Calculated properties

The initial uptake of bis(ethylcyclopentadienyl)ruthenium after the inhibitor (dimethylamino)trimethylsilane (100 Pa; a layer with a one-molecule gap in each cell wherever it stays, which leaves SiOCH with none) on bare Ru(0001) against SiOCH (modelled by methylated amorphous SiO<sub>2</sub> with 2.8 Si-CH<sub>3</sub> and 1.4 OH per nm²) (p<sub>precursor</sub> = 10 Pa) was studied in transition-state theory on optB88-vdW//r2SCAN+rVV10 (no better than guessing on published processes) (remark: r2SCAN+rVV10 missed its lab check on sticking probabilities; first steps on ideal surfaces, not a film's selectivity; one patch of a glass that a learned potential made; the limits are for a further step that takes 1 s or no time; the slab may have a lower form; this approach missed its lab check on selectivity; uptake on Ru(0001) may be too high; uptake on SiOCH may be too high), where its lower bound on log10(r<sub>uptake</sub> on Ru(0001) / r<sub>uptake</sub> on SiOCH) at 150 °C equals 14.4 and its maximum log10 ratio of uptake rates, Ru(0001) over SiOCH, at 150 °C (upper bound) equals 18.1.
Within r2SCAN+rVV10, MoO2Cl2 adsorbed on a full inhibitor layer of butanoic acid (bound by nPrCOOH + NH2* → C4H7O2* + NH3; 4.3 per nm²) on amorphous Si<sub>3</sub>N<sub>4</sub> with surface densities of 4.3 NH<sub>2</sub> and 4.3 NH per nm² (1.16 nm² surface unit cell) (remark: not checked against measurements; one patch of a glass that a learned potential made; the slab has a lower form) is found to have an adsorption energy of the intact molecule, negative when bound of -0.97 eV.